Q: What does transition-state theory on rev-vdW-DF2//r2SCAN+rVV10 give for the reaction HfCp(NMe2)3 → C11H22HfN3* + H* (by C-H scission; HfCp(NMe2)3 = (cyclopentadienyl)tris(dimethylamido)hafnium) at a full inhibitor layer of methanethiol (bound by MeSH → CH3S* + ½ H2; 8.1 per nm²) on clean W(110) (1.48 nm² periodic slab, gas held at 10 Pa) (remark: not checked against measurements; a product has no bond to the surface, and might desorb; with estimated vibrations)?
A: The log10 k$_{r}$ (reverse reaction, k$_{r}$ in s⁻¹) at 250 °C is -3.5.

Q: What does transition-state theory on optB88-vdW//r2SCAN+rVV10 give for the reaction MoO2Cl2 → MoOCl2* + O* at a full inhibitor layer of ethanol (bound by EtOH → C2H5O* + ½ H2; 5.7 per nm²), less one molecule per cell, on clean Ru(0001) (1.57 nm² periodic slab, gas held at 10 Pa) (remark: not checked against measurements; from a constrained structure, not a true saddle; its electronic state is in doubt; the inhibitors move aside, over an unknown barrier; the rate leaves out the wait in a deeper state, so may be far too fast; the top may be a constrained point on the way into the layer; with estimated vibrations)?
A: The log10 k$_{r}$ (reverse reaction, k$_{r}$ in s⁻¹) at 400 °C is 0.5.